Formula & Theory & Binding energy [meV/Å²] & Spacing [Å] & Interface dipole [eV] \\
\hline
Mo0.5W0.5S2 on WSe2 & r2SCAN+rVV10 & 17.7 & 3.50 & 0.0390 \\
PdS₂/ZrSSe vdW heterojunction & r2SCAN+rVV10 & 15.1 & 3.21 & -0.116 \\
YOBr/W₀.₅Mo₀.₅Te₂ vdW heterojunction & r2SCAN+rVV10 & 12.9 & 3.74 & -0.0733 \\
SnO/HfS₃ vdW heterojunction & r2SCAN+rVV10 & 13.0 & 3.74 & -0.00499 \\